anatase TiO2 (I41/amd), +1.6% biaxial strain in the (100) plane by PBE → CBM effective mass 0.63 mₑ; vs experiment: unstrained TiO2 (anatase, I41/amd): electron mass = 1 m_e (approximate)
alpha-lead monoxide by rev-vdW-DF2 → CBM effective mass 0.33 mₑ